Simulation summary

With r2SCAN+rVV10, we obtain for Mo₂V₂S₅Se₃ (#6) a density of states within about 0.4 eV of the Fermi level of 0.498 states/eV per atom. Calculations on a W-for-Pt substitution in fluorite-type PtAl₂ (#225) (1 in 8) with HISS yield a density of states within about 0.4 eV of the Fermi level of 0.370 states/eV per atom.